DFT results

crystal & space group & system & method & remark & result \\
\hline
gas-phase reaction MoOF4 + SiH(NH2)3 → MoH(OSi(NH2)3)F4 & - & second reactant: a molecular model of a hydride on nitride; surface modeled: silicon nitride & r2SCAN-D4//ωB97X-D3(BJ) & not checked against measurements; the new group bends back onto the metal, which a surface may not allow & enthalpy change from reactants to products at 298 K -42.2 kJ mol⁻¹ \\
tetragonal SrTiO$_3$ & - & Os replacing Ti, charge +2, spin 1, about C1 symmetry, nucleus: O with 2 Ti at 1.87 to 2.05 Å and 2 Sr at 2.69 to 2.70 Å, 4.29 Å from the atom with the most spin & DD-PBE0 on HSE06 geometries & some of the distortion may be the host's own & isotropic ¹⁷O HFCC -0.66 MHz; uniaxial hyperfine constant b of the oxygen-17 nucleus (A∥ = a + 2b) -0.79 MHz; nuclear quadrupole coupling constant of ¹⁷O -0.86 MHz; site spin magnetisation (Voronoi-cell integration) 0.009 electrons \\
surface reaction SiH$_3$CH$_3$* → SiH$_2$CH$_3$* + H* on nickel-terminated δ-Ni$_2$Si(100) (axes b < a < c) precovered with 13.4 silicon atoms/nm² & - & A = 1.05 nm² & r2SCAN+rVV10//rev-vdW-DF2 & not checked against measurements; the surface itself rearranges & reaction energy relative to isolated adsorbed species, without coadsorbate interactions -1.84 eV \\
initially bare α-MoO3(010), after adsorbing 10.8 HF per nm² & - & 1.29 nm² cell & r2SCAN+rVV10 & a rebuilt layer, which a real surface needn't reach; from a provisional projection; the slab may be too thin & baseline mean ICOHP per surviving O–Mo back bond, prior to modification, surface O that goes on to bond 1 added H -5.20 eV; avg. ICOHP (O–Mo back bonds, intact), after modification, surface O bound to 1 added H -5.38 eV \\
hexagonal GeO$_2$ & - & Y replacing Ge complexed with Y replacing Ge, charge -1, spin 1/2, about C1 symmetry, nucleus: Ge with 5 O at 1.78 to 1.93 Å, 1.81 Å from the atom with the most spin & PBEsol on HSE06 geometries & this charge is never the stable one; the isotropic part lacks core polarization & a$_{iso}$(⁷³Ge) 24.1 MHz; ⁷³Ge anisotropic hf coupling A$_{aniso}$ (A∥ = A$_{iso}$ + 2A_aniso) 0.30 MHz \\
SiHCl3 adsorbed on Si-terminated NiSi2(111) precovered with 15.6 Si per nm² & - & 1.15 nm² cell & optB88-vdW//rev-vdW-DF2 & the same calculation in rev-vdW-DF2 missed its lab check on clean surfaces & E$_{ads}$ (negative if bound) -0.45 eV; ΔΔE_ads vs. clean surface (positive = weaker binding) 0.05 eV \\
wurtzite CdSe & P63mc & Au on Cd's site & r2SCAN+rVV10 & - & number of unpaired electrons (q = 0) 1; number of unpaired electrons (q = -1) 0.0 \\
amorphous-phase Ga$_2$O$_3$ & - & O atom (neighbours Ga at 1.86 Å (which has 4 O), Ga at 1.87 Å (4 O), Ga at 1.92 Å (4 O); 2.36 Å from the defect) at an O vacancy (charge 0; the missing O was bonded to 3 Ga; nearest metals Ga at 1.6 Å, Ga at 1.8 Å, Ga at 2.1 Å, Ga at 3.1 Å and Ga at 3.3 Å) & r2SCAN with half a core hole & such values missed their lab check; a learned potential made the glass & ΔE$_{onset}$ (O K-edge XAS, relative to the same atom without the defect) -0.46 eV; O K-edge XAS centroid shift vs. the same atom in the defect-free structure -0.21 eV \\
reaction H2* → 2 H* on Ru(10-15) precovered with 3.0 tmm per nm² & - & 1.35 nm² cell, tmm: trimethylenemethane & r2SCAN+rVV10//rev-vdW-DF2 & not checked against measurements; the search may have missed a lower arrangement of the layer & reaction energy relative to isolated adsorbed species, without coadsorbate interactions -0.64 eV \\
Si0.5Ge0.5(100)-(2×1), with one Cl on each dimer atom & - & etch step (*Si)SiCl3 → *SiCl + SiCl2(g) (SiCl2 leaving; once the site has reacted with 2 HCl), at the Si that starts bonded to Cl at 2.04, Cl at 2.04, Cl at 2.04 and Si at 2.38 Å, whose 2.04 Å bond breaks, whose 2.38 Å bond breaks, 1.22 nm² cell & HSE06-D3(BJ)//r2SCAN+rVV10 & not checked against measurements; includes the strain of a crowded layer; may include the relief of strain in an etched pit; one random arrangement of the alloy & ΔE$_r$ with products still adsorbed 1.24 eV \\
reaction Zr(C2H5)CpCl2* → Zr(C2H4)CpCl2* + H* on Al-terminated D023-ZrAl3(110) & - & - & harmonic transition-state theory on RPBE//rev-vdW-DF2 & the barrier may be too low, as DFT didn't follow the whole path; the barrier may be far too high, as the path may not begin at the reactant's lowest pose & common logarithm of the rate constant of the back reaction in s⁻¹ per site, at 300 °C and unit coverages 5.6 \\
α-AlF$_3$(01$\bar{1}$2) with one extra AlF$_3$ formula unit & - & ligand transfer F* + AlH(CH3)2 → H* + AlF(CH3)2, which hands H to the added Al atom (originally bonded to 5 F), cell area 1.92 nm² & r2SCAN+rVV10 & not checked against measurements & lowest bound-state energy found, referenced to the separated reactants -3.10 eV; ΔE$_{rxn}$ from the most strongly bound state found to the separated products 2.90 eV \\